Computed values

Q: What does DFT-HSE06 give for rhombohedral AuBa$_{2}$Rh [R3m, #160] (remark: doubtful: it includes the strain energy of another functional's geometry)?
A: The formation energy is -0.4 eV per atom.

Q: What does DFT-r2SCAN give for tetragonal Ga$_{3}$Hf$_{4}$Nb [I4/mmm, #139]?
A: The reflectance at 589 nm is 59.91 %, the refractive index at 589 nm is 4.117, the extinction coefficient at 589 nm is 3.858, the refractive index at 193 nm is 1.347 and the extinction coefficient at 193 nm is 2.191.

Q: What does SevenNet-l3i5 (machine-learned potential) give for Ti2MoCo6Ni3 [R3m]?
A: The lowest optical phonon at the zone centre (negative if imaginary) is 86.83 cm⁻¹.

Q: What does WC give for tetragonal Ni$_{2}$PdPt$_{2}$Ru [P4/mmm, #123] (-1% biaxial strain in the (001) plane)?
A: The net magnetic moment is 0.2 μB per atom.

Task: estimate the DFT-r2SCAN result for trigonal AlLaO$_{6}$Pt [P312, #149] (-1% biaxial strain in the (10-10) plane).
Answer: density of states within about 0.2 eV of the Fermi level 0.882 states/eV per atom, energy relative to the unstrained cell 1.854 meV/atom and mean in-plane stress, positive in tension -2.158 GPa

Task: estimate the DFT-r2SCAN result for rhombohedral Al$_{4}$Ga$_{2}$NiY [R$\bar{3}$m, #166].
Answer: density 4.413 g/cm³, mean distance to the nearest neighbour 2.529 Å, lattice constant a 4.117 Å, lattice constant c 30.37 Å and mean distance from the Ga site to its 7 nearest neighbours 2.726 Å

Task: estimate the r2SCAN0 result for triclinic C$_{11}$H$_{24}$Cl$_{6}$Ga$_{2}$Te$_{2}$ [P$\bar{1}$, #2].
Answer: calculated band gap 6.0 eV

Q: What does DFT-r2SCAN give for 21H-CSi (+3% biaxial strain in the (0001) plane)?
A: The strain normal to the (0001) plane is -0.503 %.